{"compound": "TbGeBi (010)", "space_group": "Cmcm, No. 63", "method": "r2SCAN+rVV10", "WF [eV]": 3.92}
{"compound": "L12 YPd3 (221)", "method": "DFT-r2SCAN", "WF [eV]": 3.87}
{"compound": "SrPtSi (110)", "space_group": "P2_13, No. 198", "method": "DFT-r2SCAN", "WF [eV]": 2.44}
{"compound": "TmNiSi2 (111)", "space_group": "Cmcm, No. 63", "system": "spin polarization neglected", "method": "DFT-r2SCAN", "WF [eV]": 4.31}